Computed values

At the r²SCAN level, CoPtPd (P3m1) shows a net magnetization of 0.9 μ_B/atom.

At the GGA-PBE level, Nb1 O8 Ti2 Zr1 (Imm2) shows a net magnetization of 0.1 μ_B/atom.